Computed values

According to ωB97M-V/SMD//B3LYP-D4, aqueous-phase Si–H bond breaking induced by HF2⁻ in the Si(GeH3)(SiH3)2–H cluster representing SiGe (microsolvated by 3 additional H2O, c(etchant) = 1 mol/L, direct path without an adduct) (remark: this method missed its lab check) has an electronic energy of the reactant complex relative to the isolated reactants of -24.7 kJ/mol, an electronic energy of the transition state relative to the separated reactants (Si-F forms, Si-H breaks and H transfer) of 64.0 kJ/mol and an electronic energy of the post-reaction complex with respect to the separated reactants of -74.0 kJ/mol.

According to ωB97M-V/SMD//B3LYP-D4, the aqueous cleavage of the Si-O bond of Si(OSi(OH)3)2F-OSi(OH)3 (a cluster model of SiO2) by HF (associative attack at 1 molar etchant, with 3 more water molecules included explicitly) (remark: this method missed its lab check) has an electronic energy of the reactant complex relative to the isolated reactants of -57.0 kJ/mol, an E_elec rel. to isolated reactants (TS1, Si-F formation/H transfer) of -13.9 kJ/mol, an electronic energy of INT1 (adduct) relative to the isolated reactants of -32.9 kJ/mol, an electronic energy of TS2 (H transfer) relative to the separated reactants of -14.1 kJ/mol, a ΔE_elec of INT2 (adduct) vs. separated reactants of -31.0 kJ/mol and a relative electronic energy of TS3 (Si-O scission, separated reactants set to zero) of -30.8 kJ/mol.

According to ωB97M-V/SMD//B3LYP-D4, the aqueous cleavage of the Si-F bond of SiH(SiH3)2-F (a cluster model of silicon after a halogen's etch) by water (helped by HF) (3 further explicit waters, etchant at 1 mol/L, direct path with no adduct) (remark: this method missed its lab check) has an electronic energy of the reactant complex relative to the isolated reactants of -33.3 kJ/mol, an electronic energy of the transition state relative to the separated reactants (Si-O forms, Si-F breaks and 5 H transfers) of 9.8 kJ/mol and an electronic energy of the post-reaction complex with respect to the separated reactants of -5.5 kJ/mol.

According to ωB97M-V/SMD//B3LYP-D4, HF attack on a Si(OH)2F-OSi(OH)3 cluster representing SiO2 with Si–O bond rupture in aqueous medium (associative attack at 1 molar etchant, with 3 more water molecules included explicitly) (remark: this method missed its lab check) has an electronic energy of the reactant complex relative to the isolated reactants of -56.5 kJ/mol, an electronic energy of the first transition state (Si-F bond formation) relative to the separated reactants of -38.0 kJ/mol, an electronic energy of INT1 (adduct) relative to the isolated reactants of -61.1 kJ/mol, an electronic energy of TS2 (H transfer) relative to the separated reactants of -40.0 kJ/mol, a ΔE_elec of INT2 (adduct) vs. separated reactants of -42.4 kJ/mol and a relative electronic energy of TS3 (Si-O scission, separated reactants set to zero) of -39.7 kJ/mol.

According to ωB97M-V/SMD//B3LYP-D4, the aqueous cleavage of the Si-Si bond of SiH(OH)-Si on an edge of a ten-atom cage cut from silicon and capped with H, as on a (100) face (a cluster model of silicon) by HF2⁻ (3 further explicit waters, etchant at 1 mol/L, associative path) (remark: this method missed its lab check) has an electronic energy of the reactant complex relative to the isolated reactants of -39.9 kJ/mol, an electronic energy of the first saddle point (Si–F bond making with 2 H transfers) relative to the separated-reactant asymptote of -16.6 kJ/mol, an electronic energy of INT1 (adduct) relative to the isolated reactants of -33.1 kJ/mol, an electronic energy of the post-cleavage intermediate Int2 (new ligand on the central atom) relative to the separated-reactant asymptote of -19.9 kJ/mol, an electronic energy ΔE of the third TS (transfer of H) measured from the isolated reactants of 0.1 kJ/mol and an electronic energy of the post-reaction complex with respect to the separated reactants of -154.7 kJ/mol.

At the ωB97M-V/SMD//B3LYP-D4 level, the oxidation of the Si–Ge bond in the SiGe cluster model SiH(GeH3)(SiH3)-GeH3 by HO2⁻ in water (reactants plus 3 explicit H2O, etchant conc. 1 M, multistep oxidative route) (remark: this method missed its lab check) shows an electronic energy of the reactant complex relative to the isolated reactants of -27.2 kJ/mol, an electronic energy of the first transition state (Si-O bond formation) relative to the separated reactants of -23.8 kJ/mol, an electronic energy of the intermediate (IM, adduct) relative to the separated-reactant asymptote of -37.9 kJ/mol, an electronic energy of the second transition state relative to the separated reactants (Ge-O forms, Si-Ge breaks and O-O breaks) of -2.6 kJ/mol and an electronic energy of the post-reaction complex with respect to the separated reactants of -462.2 kJ/mol.

At the ωB97M-V/SMD//B3LYP-D4 level, the aqueous cleavage of the Si-O bond of Si(OH)3-OSi(OSiH3)3 (a cluster model of SiO2) by HF (3 further explicit waters, etchant at 1 mol/L, associative path) (remark: this method missed its lab check) shows an electronic energy of the reactant complex relative to the isolated reactants of -36.2 kJ/mol, an electronic energy of the first saddle point (Si–F bond making with 3 H transfers) relative to the separated-reactant asymptote of -6.1 kJ/mol, an electronic energy of INT1 (adduct) relative to the isolated reactants of -61.2 kJ/mol, an electronic energy of TS2 (H transfer) relative to the separated reactants of -49.5 kJ/mol, a ΔE_elec of INT2 (adduct) vs. separated reactants of -49.0 kJ/mol and an electronic energy at the third saddle point (breaking Si···O bond, transfer of H) with the separated reactants taken as zero of -29.7 kJ/mol.

According to ωB97M-V/SMD//B3LYP-D4, Si–H bond cleavage in the silicon cluster model SiH(SiH3)2-H by HF2⁻ in aqueous solution (associative attack at 1 molar etchant, with 2 more water molecules included explicitly) (remark: this method missed its lab check) has an electronic energy of the reactant complex relative to the isolated reactants of -16.8 kJ/mol, an electronic energy of the first transition state (Si-F bond formation) relative to the separated reactants of 20.1 kJ/mol, an electronic energy of the intermediate (IM, adduct) relative to the separated-reactant asymptote of 14.1 kJ/mol, a ΔE_el(TS2, Si–H cleavage + H transfer) vs. separated reactants of 30.0 kJ/mol and an electronic energy of the post-reaction complex with respect to the separated reactants of -76.5 kJ/mol.

According to ωB97M-V/SMD//B3LYP-D4, the reaction in water in which the HO2⁻ anion oxidizes the Si–H bond of SiHF2-H (reactants plus 3 explicit H2O, etchant conc. 1 M, multistep oxidative route) (remark: this method missed its lab check) has an electronic energy of the reactant complex relative to the isolated reactants of -14.9 kJ/mol, an electronic energy of INT1 (adduct) relative to the isolated reactants of -118.1 kJ/mol, a second-step (2 H transfers) transition-state electronic energy relative to the reactants at infinite separation of -45.8 kJ/mol, a ΔE_elec of INT2 (adduct) vs. separated reactants of -51.3 kJ/mol, an electronic energy of the third transition state relative to the separated reactants (Si-O forms and Si-O breaks) of -26.2 kJ/mol and an E_el(INT3, adduct) − E_el(separated reactants) of -53.5 kJ/mol.

According to ωB97M-V/SMD//B3LYP-D4, the aqueous cleavage of the Al-O bond of AlF2(H2O)-OAl(OH)2(H2O) (a cluster model of Al2O3) by water (3 further explicit waters, in pure water, hydrolysis) (remark: this method missed its lab check; includes the metal's uptake of water; the metal may hold too few waters; forms with a further bridge, which can be much lower, were left out) has an electronic energy of the reactant complex relative to the isolated reactants of -105.7 kJ/mol, a relative electronic energy of the Al–O cleavage transition state (separated reactants as zero) of -59.3 kJ/mol and an electronic energy of the post-reaction complex with respect to the separated reactants of -68.8 kJ/mol.

At the ωB97M-V/SMD//B3LYP-D4 level, the Si-N bond-breaking reaction in wet etching of silicon nitride by aqueous F⁻ (cluster model Si(OH)3-NH2) (1 further explicit water, etchant at 1 mol/L, associative path) (remark: this method missed its lab check; with so few waters the separated reactants lie too high, so the etchant seems too reactive) shows an electronic energy of the reactant complex relative to the isolated reactants of -59.3 kJ/mol, an electronic energy of the first transition state (Si-F bond formation) relative to the separated reactants of -37.4 kJ/mol, an electronic energy of INT1 (adduct) relative to the isolated reactants of -60.5 kJ/mol, an electronic energy of TS2 (H transfer) relative to the separated reactants of -35.7 kJ/mol, a ΔE_elec of INT2 (adduct) vs. separated reactants of -51.8 kJ/mol and an electronic energy ΔE of the third TS (transfer of H) measured from the isolated reactants of -48.9 kJ/mol.

According to ωB97M-V/SMD//B3LYP-D4, Zr-N bond breaking at the oxidized surface of zirconium nitride (modeled by the cluster Zr(OH)3-NHZr(OH)3) by an aqueous F⁻ etchant (plus 3 explicit H2O, etchant conc. 1 M, route beginning with attachment of the incoming group to the metal) (remark: this method missed its lab check; includes the metal's uptake of water; the metal may hold too few waters; forms with a further bridge, which can be much lower, were left out) has an electronic energy of the reactant complex relative to the isolated reactants of -208.9 kJ/mol, an electronic energy of the first transition state (Zr-F bond formation) relative to the separated reactants of -194.1 kJ/mol, an electronic energy, with respect to the isolated reactants, of the intermediate with the bond unbroken and a new group other than H2O bound to the metal centre of -244.8 kJ/mol, a ΔE_elec of the Zr–N bond-breaking transition state TS2 vs. separated reactants of -192.7 kJ/mol and an electronic energy of the post-reaction complex with respect to the separated reactants of -278.1 kJ/mol.

At the ωB97M-V/SMD//B3LYP-D4 level, ethylenediamine-promoted Si–Ge bond hydrolysis of the SiGe cluster model SiH2(GeH3)-GeH3 in water (associative attack at 1 molar etchant, with 3 more water molecules included explicitly) (remark: this method missed its lab check) shows an electronic energy of the reactant complex relative to the isolated reactants of -28.9 kJ/mol, an electronic energy of the first transition state (Si-O bond formation) relative to the separated reactants of 12.8 kJ/mol, an electronic energy of INT1 (adduct) relative to the isolated reactants of -12.8 kJ/mol, an electronic energy of the post-cleavage intermediate Int2 (new ligand on the central atom) relative to the separated-reactant asymptote of -18.7 kJ/mol, an electronic energy ΔE of the third TS (transfer of H) measured from the isolated reactants of 3.6 kJ/mol and an electronic energy of the post-reaction complex with respect to the separated reactants of -84.9 kJ/mol.

According to ωB97M-V/SMD//B3LYP-D4, HF-mediated Si–O bond hydrolysis in Si(OH)2F–OSi(OH)3 (SiO2 cluster model) in water (associative attack at 1 molar etchant, with 3 more water molecules included explicitly) (remark: this method missed its lab check) has an electronic energy of the reactant complex relative to the isolated reactants of -66.4 kJ/mol, an electronic energy of the first transition state (Si-O bond formation) relative to the separated reactants of -40.0 kJ/mol, an electronic energy of the intermediate (IM, adduct) relative to the separated-reactant asymptote of -43.3 kJ/mol, a ΔE‡_elec (separated reactants → TS2, Si–O bond rupture, 3 × H transfer) of 12.2 kJ/mol and an electronic energy of the post-reaction complex with respect to the separated reactants of -44.0 kJ/mol.

According to ωB97M-V/SMD//B3LYP-D4, the aqueous cleavage of the Si-O bond of Si(OH)3-OTi(OH)3 (a cluster model of a silicate of Ti) by water (3 further explicit waters, in pure water, associative path) (remark: this method missed its lab check; includes the metal's uptake of water; the metal may hold too few waters; forms with a further bridge, which can be much lower, were left out) has an electronic energy of the reactant complex relative to the isolated reactants of -64.6 kJ/mol, an E_elec rel. to isolated reactants (TS1, Si-O formation/H transfer) of -0.9 kJ/mol, an electronic energy of the intermediate (IM, adduct) relative to the separated-reactant asymptote of -1.5 kJ/mol, a ΔE_elec of the Si–O bond-breaking transition state TS2 vs. separated reactants of -4.1 kJ/mol and an electronic energy of the post-reaction complex with respect to the separated reactants of -37.7 kJ/mol.

According to ωB97M-V/SMD//B3LYP-D4, the aqueous cleavage of the Si-O bond of Si(OH)3-OSiH3 (a cluster model of SiO2) by HF2⁻ with NH4⁺ (3 further explicit waters, etchant at 1 mol/L, its parts already together, associative path) (remark: this method missed its lab check) has an electronic energy of the reactant complex relative to the isolated reactants of -58.9 kJ/mol, an electronic energy of the first transition state (Si-F bond formation) relative to the separated reactants of -20.9 kJ/mol, an electronic energy of INT1 (adduct) relative to the isolated reactants of -44.6 kJ/mol, an electronic energy of TS2 (H transfer) relative to the separated reactants of -37.7 kJ/mol, a ΔE_elec of INT2 (adduct) vs. separated reactants of -36.4 kJ/mol and a relative electronic energy of TS3 (Si-O scission, separated reactants set to zero) of -35.8 kJ/mol.

At the ωB97M-V/SMD//B3LYP-D4 level, attack of F⁻ in water that cleaves the Si–N bond at the Si(NH2)-NH corner of a Si4(NH)6 cage (a model of silicon nitride with the other corners H-capped) (associative attack at 1 molar etchant, with 3 more water molecules included explicitly) (remark: this method missed its lab check) shows an electronic energy of the reactant complex relative to the isolated reactants of -51.0 kJ/mol, an electronic energy of the first transition state (Si-F bond formation) relative to the separated reactants of -24.7 kJ/mol, an electronic energy of INT1 (adduct) relative to the isolated reactants of -45.0 kJ/mol, an electronic energy of TS2 (H transfer) relative to the separated reactants of -19.2 kJ/mol, a ΔE_elec of INT2 (adduct) vs. separated reactants of -32.9 kJ/mol and an E_el(INT3, adduct) − E_el(separated reactants) of -33.5 kJ/mol.

According to ωB97M-V/SMD//B3LYP-D4, the aqueous cleavage of the Si-O bond of SiF2-O in the ring SiF2O(SiH2O)4 (a cluster model of SiO2) by HF with H3O⁺ (3 further explicit waters, etchant at 1 mol/L, its parts already together, associative path) (remark: this method missed its lab check) has an electronic energy of the reactant complex relative to the isolated reactants of -33.5 kJ/mol, an E_elec rel. to isolated reactants (TS1, Si-F formation/H transfer) of -23.5 kJ/mol, an electronic energy of INT1 (adduct) relative to the isolated reactants of -56.2 kJ/mol, an electronic energy of TS2 (H transfer) relative to the separated reactants of -30.0 kJ/mol, a ΔE_elec of INT2 (adduct) vs. separated reactants of -30.7 kJ/mol and a relative electronic energy of TS3 (Si-O scission, separated reactants set to zero) of -31.0 kJ/mol.

At the ωB97M-V/SMD//B3LYP-D4 level, the aqueous HF + H3O⁺ etch step on SiN_x (cage cluster Si4(NH)6, Si-N bond broken at corner SiF-NH, other corners H-passivated) (associative mechanism, 3 additional explicit waters, preformed etchant complex at 1 mol/L) (remark: this method missed its lab check) shows an electronic energy of the reactant complex relative to the isolated reactants of -76.8 kJ/mol, an electronic energy of the first saddle point (Si–F bond making with 2 H transfers) relative to the separated-reactant asymptote of -67.8 kJ/mol, an electronic energy of the intermediate (IM, adduct) relative to the separated-reactant asymptote of -153.4 kJ/mol, a ΔE_elec of the Si–N bond-breaking transition state TS2 vs. separated reactants of -152.1 kJ/mol and an electronic energy of the post-reaction complex with respect to the separated reactants of -237.9 kJ/mol.

According to ωB97M-V/SMD//B3LYP-D4, the splitting of the silicon model compound SiH2(OH)-SiF3 at the Si-Si bond by the HF2⁻ anion in water (associative attack at 1 molar etchant, with 3 more water molecules included explicitly) (remark: this method missed its lab check) has an electronic energy of the reactant complex relative to the isolated reactants of -56.7 kJ/mol, an electronic energy of the first transition state (Si-F bond formation) relative to the separated reactants of -37.5 kJ/mol, an electronic energy of INT1 (adduct) relative to the isolated reactants of -66.7 kJ/mol, an electronic energy of the second transition state (Si–Si bond breaking) with respect to the isolated reactants of -62.8 kJ/mol, an electronic energy of the post-cleavage intermediate Int2 (new ligand on the central atom) relative to the separated-reactant asymptote of -72.6 kJ/mol and an electronic energy of the third transition state relative to the separated reactants (Si-F forms and H transfer) of -58.5 kJ/mol.

At the ωB97M-V/SMD//B3LYP-D4 level, Ga–P hydrolysis (cluster: GaCl2(H2O)-PH2, model for: GaP, reagent and solvent: water) (hydrolysis in pure H₂O, 3 explicit waters in addition to the reactants) (remark: this method missed its lab check; includes the metal's uptake of water; the metal may hold too few waters) shows an electronic energy of the reactant complex relative to the isolated reactants of -52.9 kJ/mol, an electronic energy of the first transition state relative to the separated reactants (H transfer) of 17.3 kJ/mol, an electronic energy of the intermediate relative to the separated reactants (with the bond whole and no new group other than water on the metal) of -33.1 kJ/mol, a ΔE_elec of the Ga–P bond-breaking transition state TS2 vs. separated reactants of -35.0 kJ/mol and an electronic energy of the post-reaction complex with respect to the separated reactants of -43.9 kJ/mol.

According to ωB97M-V/SMD//B3LYP-D4, Si–Si bond rupture in aqueous medium with HF as the etching species (silicon represented by the cluster Si(SiH3)F2–SiH3) (associative attack at 1 molar etchant, with 6 more water molecules included explicitly) (remark: this method missed its lab check) has an electronic energy of the reactant complex relative to the isolated reactants of -38.8 kJ/mol, an electronic energy of the first transition state (Si-F bond formation) relative to the separated reactants of -40.0 kJ/mol, an electronic energy of INT1 (adduct) relative to the isolated reactants of -63.5 kJ/mol, an electronic energy of the second transition state (Si–Si bond breaking) with respect to the isolated reactants of 8.8 kJ/mol, an electronic energy of the post-cleavage intermediate Int2 (new ligand on the central atom) relative to the separated-reactant asymptote of 3.5 kJ/mol and an E(TS3) − E(separated reactants) for the step with 2 H transfers of 2.4 kJ/mol.

At the ωB97M-V/SMD//B3LYP-D4 level, HCl attack on a GeH2(OH)-TeGeH3 cluster representing GeTe with Ge–Te bond rupture in aqueous medium (microsolvated by 3 additional H2O, c(preassociated etchant) = 1 mol/L, direct path without an adduct) (remark: this method missed its lab check) shows an electronic energy of the reactant complex relative to the isolated reactants of -45.2 kJ/mol, an electronic energy of the transition state relative to the separated reactants (Ge-Cl forms and Ge-Te breaks) of -3.5 kJ/mol and an electronic energy of the post-reaction complex with respect to the separated reactants of -10.6 kJ/mol.

According to ωB97M-V/SMD//B3LYP-D4, the aqueous cleavage of the Al-O bond of [Al(OH)(H2O)4-OH2]²⁺ by water (microsolvated by 3 additional waters, water exchange in pure water) (remark: this method missed its lab check; continuum solvation is poor at so high a charge) has an electronic energy of the reactant complex relative to the isolated reactants of -80.5 kJ/mol, a relative electronic energy of the Al–O cleavage transition state (separated reactants as zero) of -38.9 kJ/mol and an electronic energy of the post-reaction complex with respect to the separated reactants of -81.8 kJ/mol.

At the ωB97M-V/SMD//B3LYP-D4 level, OH⁻ attack on the germanium model cluster Ge(GeH3)(OH)2-H in water with cleavage of the Ge–H bond (associative attack at 1 molar etchant, with 3 more water molecules included explicitly) (remark: this method missed its lab check) shows an electronic energy of the reactant complex relative to the isolated reactants of -52.8 kJ/mol, an electronic energy of the first transition state (Ge-O bond formation) relative to the separated reactants of -30.4 kJ/mol, an electronic energy of INT1 (adduct) relative to the isolated reactants of -50.5 kJ/mol, a ΔE_elec of the Ge–H bond-breaking transition state TS2 vs. separated reactants of 29.9 kJ/mol, an electronic energy of the post-cleavage intermediate Int2 (new ligand on the central atom) relative to the separated-reactant asymptote of 13.3 kJ/mol and an E(TS3) − E(separated reactants) for the step with 2 H transfers of 46.5 kJ/mol.

According to ωB97M-V/SMD//B3LYP-D4, the SiH(SiH3)2-H + H2SO5 reaction (aqueous Si-H oxidation, cluster model of Si) (one-step oxidation mechanism, with 3 additional explicit waters, etchant as a preformed complex at 1 M) (remark: this method missed its lab check) has an electronic energy of the reactant complex relative to the isolated reactants of -20.9 kJ/mol and an electronic energy of the post-reaction complex with respect to the separated reactants of -456.9 kJ/mol.

According to ωB97M-V/SMD//B3LYP-D4, HF attack on a Ga(OH)2(H2O)-PH2 cluster representing GaP with Ga–P bond rupture in aqueous medium (1 further explicit water, etchant at 1 mol/L, a path on which the metal first binds the new group) (remark: this method missed its lab check; includes the metal's uptake of water; the metal may hold too few waters) has an electronic energy of the reactant complex relative to the isolated reactants of -51.7 kJ/mol, an electronic energy of the first saddle point (Ga–F bond making with 2 H transfers) relative to the separated-reactant asymptote of -19.2 kJ/mol, a ΔE_el(INT1, bond intact, new non-aqua ligand on the metal) vs. separated reactants of -77.4 kJ/mol, a second-step (3 H transfers) transition-state electronic energy relative to the reactants at infinite separation of 3.6 kJ/mol, an IM2 electronic energy vs. isolated reactants (non-water ligand added to metal, target bond unbroken) of -47.3 kJ/mol and a relative electronic energy of TS3 (Ga-P scission, separated reactants set to zero) of -55.0 kJ/mol.

At the ωB97M-V/SMD//B3LYP-D4 level, the aqueous cleavage of the Ge-Si bond of GeH2-Si on an edge of a ten-atom cage cut from silicon and capped with H, as on a (100) face, with Si elsewhere (a cluster model of SiGe) by HF (3 further explicit waters, etchant at 1 mol/L, direct path with no adduct) (remark: this method missed its lab check) shows an electronic energy of the reactant complex relative to the isolated reactants of -22.1 kJ/mol, an electronic energy of the transition state relative to the separated reactants (Ge-F forms, Ge-Si breaks and 4 H transfers) of 127.5 kJ/mol and an electronic energy of the post-reaction complex with respect to the separated reactants of -2.7 kJ/mol.

According to ωB97M-V/SMD//B3LYP-D4, the reaction Si(OH)F2-OH + H2O (Si–O cleavage, aq) (extra explicit H2O: 3, medium: pure water, mechanism: associative) (remark: this method missed its lab check) has an electronic energy of the reactant complex relative to the isolated reactants of -43.2 kJ/mol, an electronic energy of the first transition state (Si-O bond formation) relative to the separated reactants of -29.7 kJ/mol, an electronic energy of the intermediate (IM, adduct) relative to the separated-reactant asymptote of -36.3 kJ/mol, a ΔE‡_elec (separated reactants → TS2, Si–O bond rupture, 2 × H transfer) of 21.2 kJ/mol and an electronic energy of the post-reaction complex with respect to the separated reactants of -43.3 kJ/mol.

According to ωB97M-V/SMD//B3LYP-D4, the aqueous cleavage of the Si-N bond of Si(NH2)2F-N(SiH3)2 (a cluster model of silicon nitride) by water (3 further explicit waters, in pure water, associative path) (remark: this method missed its lab check) has an electronic energy of the reactant complex relative to the isolated reactants of -30.9 kJ/mol, an electronic energy of the first transition state (Si-O bond formation) relative to the separated reactants of -19.3 kJ/mol, an electronic energy of INT1 (adduct) relative to the isolated reactants of -22.3 kJ/mol, a second-step (3 H transfers) transition-state electronic energy relative to the reactants at infinite separation of 0.8 kJ/mol, a ΔE_elec of INT2 (adduct) vs. separated reactants of -78.9 kJ/mol and an electronic energy ΔE of the third TS (transfer of H) measured from the isolated reactants of -28.9 kJ/mol.

At the ωB97M-V/SMD//B3LYP-D4 level, In–O hydrolysis (cluster: In(OH)2(H2O)-OIn(OH)2(H2O), model for: In2O3, reagent and solvent: water) (hydrolysis in pure H₂O, 3 explicit waters in addition to the reactants) (remark: this method missed its lab check; includes the metal's uptake of water; the metal may hold too few waters; forms with a further bridge, which can be much lower, were left out) shows an electronic energy of the reactant complex relative to the isolated reactants of -101.8 kJ/mol, a relative electronic energy of the In–O cleavage transition state (separated reactants as zero) of -64.2 kJ/mol and an electronic energy of the post-reaction complex with respect to the separated reactants of -70.2 kJ/mol.

At the ωB97M-V/SMD//B3LYP-D4 level, Si–Si scission by F⁻(aq) at Si(OH)F-Si in a Si(100) cluster model (edge site, H-terminated Si10 cage) (associative attack at 1 molar etchant, with 3 more water molecules included explicitly) (remark: this method missed its lab check) shows an electronic energy of the reactant complex relative to the isolated reactants of -53.6 kJ/mol, an electronic energy of the first transition state (Si-F bond formation) relative to the separated reactants of -57.5 kJ/mol, an electronic energy of INT1 (adduct) relative to the isolated reactants of -75.4 kJ/mol, an electronic energy of the post-cleavage intermediate Int2 (new ligand on the central atom) relative to the separated-reactant asymptote of -61.5 kJ/mol, an electronic energy ΔE of the third TS (transfer of H) measured from the isolated reactants of -37.8 kJ/mol and an electronic energy of the post-reaction complex with respect to the separated reactants of -174.8 kJ/mol.